DFT results

| compound | space group | system | theory | density of states within about 0.4 eV of the Fermi energy [states/eV per atom] |
|---|---|---|---|---|
| Rh3Zn2Al | Cmmm | neutral Zn vacancy (site 3 of 3), 36-atom cell | r²SCAN | 0.495 |
| tetragonal HfGaS | No. 129 | - | r²SCAN | 0.329 |
| L12 Pt3Sn | - | - | v2-sregTM | 0.331 |
| monoclinic La2PtCuGe4 | No. 5 | zirconium-for-lanthanum substitution (next to 4 Cu, 10 Ge and 1 Pt), 1 in 8 | SOGGA | 0.356 |